Task: estimate the HSE result for V substituting for Mg in NiAs-type MgTe (P63/mmc) (1 in 36).
Answer: net spin magnetisation per cell 3 μB and largest atomic spin magnetic moment 2.817 μB

Q: What does r²SCAN give for a Nb substitutional on Mo in a sheet of zinc molybdenum fluoride ZnMoF6 (site fraction 1/4)?
A: The net spin magnetisation per cell is 7 μB and the largest atomic spin magnetic moment is 1.594 μB.